## thermal ALD of PtSi on Si-terminated PtSi(011) (axes b < a < c) from Pt(CH3)2(cod), then SiHCl3, then H2, doses: 10 Pa for 2 s then 100 Pa for 10 s then 100 Pa for 10 s, with 5 s purges, cod: 1,5-cyclooctadiene
a mean-field microkinetic model on rev-vdW-DF2 (worse than guessing on published processes) results
remark: this model missed its lab check; growth from the precursor alone may be false; the model has no sink for the precursor's carbon, so any that stays limits growth; some by-products' volatility is assumed; no growth of PtSi, with solid SiC favoured; that may be false, as this functional puts deposition too far uphill; not yet steady
net Pt growth per cycle at 100 °C: 0.00 atoms/nm²
net Si growth per cycle at 100 °C: 0.00 atoms/nm²